triclinic C₁₁H₇ClO₃ (P1̄, #2) was studied in r2SCAN+rVV10 shifted to the HSE06 gap, where its onset of direct absorption at 1 per μm equals 4.32 eV, its theoretical onset above band gap equals 0.45 eV, its onset of direct absorption at 10 per μm equals 4.41 eV, its direct absorption at 589 nm equals 0.00 per μm and its efficiency of an ideal solar cell 0.5 μm thick by direct absorption equals 0.0 %. CuHgPuO5 (C2/c) was studied in r2SCAN+U, where its mean Bader basin volume (Cu) equals 11.7 Å³, its mean Bader basin volume (Hg) equals 23.1 Å³, its mean Bader basin volume (Pu) equals 14.0 Å³ and its mean Bader basin volume (O) equals 14.4 Å³. Within r2SCAN meta-GGA, tetragonal Co₄Ni₄Rh (I4/mmm, #139) is found to have a mean Bader charge (Co) of 0.19 e, a mean Bader charge (Ni) of -0.08 e and a mean Bader charge (Rh) of -0.44 e. Within r2SCAN+rVV10, trigonal CsCaErBr₆ (P312, #149) is found to have a field gradient Vzz (Cs) of -2.73 ×10²¹ V/m², a field gradient's asymmetry (Cs) of 0.00, a quadrupole coupling size (Cs) of 0.226 MHz, a highest NQR line (Cs) of 0.049 MHz, a field gradient Vzz (Ca) of 0.092 ×10²¹ V/m² and a field gradient's asymmetry (Ca) of 0.00. monoclinic Ni₄GaGe₃ (Cm, #8) was studied in r2SCAN meta-GGA, where its electrons per atom (filled shells, Ni 3d) equals 8.9, its band centre from the Fermi level (filled shells, Ni 3d) equals -2.31 eV, its electrons per atom (filled shells, Ga 4s) equals 1.3, its band centre from the Fermi level (filled shells, Ga 4s) equals -7.03 eV, its electrons per atom (filled shells, Ga 4p) equals 2.3 and its band centre from the Fermi level (filled shells, Ga 4p) equals -4.26 eV. orthorhombic K₂EuF₅ (Pnma, #62) was studied in r2SCAN meta-GGA, where its mean Bader basin volume (K) equals 18.5 Å³, its mean Bader basin volume (Eu) equals 14.8 Å³ and its mean Bader basin volume (F) equals 15.9 Å³. monoclinic BaAu₃Bi (C2/m, #12) was studied in r2SCAN+rVV10, where its states at the Fermi level per eV per atom of its element (Ba 5d) equals 0.29, its states at the Fermi level per eV per atom of its element (Au 5d) equals 0.063, its states at the Fermi level per eV per atom of its element (Bi 6s) equals 0.033 and its states at the Fermi level per eV per atom of its element (Bi 6p) equals 0.51. Within r2SCAN+rVV10 shifted to the HSE06 gap, orthorhombic KH₃Se₂O₆ (Pbcn, #60) is found to have a refractive index at long wavelengths of 1.72, an electronic permittivity of 2.97, a refractive index at 589 nm of 1.75, a birefringence at long wavelengths of 0.071, a birefringence at 589 nm of 0.076 and a Abbe number of 43. Ca2Ni3IrGe4 (P-4m2) was studied in r2SCAN meta-GGA, where its resistivity times mean free path along worst axis equals 50.3 ×10⁻¹⁶ Ω m². Within r2SCAN+rVV10, triclinic C₁₆H₁₂BrNO (P1̄, #2) is found to have a mean Bader basin volume (C) of 10.1 Å³, a mean Bader basin volume (H) of 6.3 Å³, a mean Bader basin volume (O) of 17.3 Å³, a mean Bader basin volume (N) of 12.6 Å³ and a mean Bader basin volume (Br) of 37.8 Å³. Within HSE06 hybrid DFT, triclinic C₁₇H₁₃F₄NO (P1̄, #2) is found to have a theoretical least direct gap of 3.60 eV and a theoretical band gap with spin-orbit coupling of 3.60 eV. Within r2SCAN+rVV10, tetragonal Na₂FeSnS₄ (I4̄, #82) is found to have an electron density of states mass of 5.1 m_e, an effective density of conduction states at 300 K of 2.9e+20 per cm³, a distance to the next conduction band of its spin of 0.12 eV, a distance to the conduction bottom of the other spin of 0.30 eV, a hole mass of 2.2 m_e and a hole density of states mass of 4.0 m_e.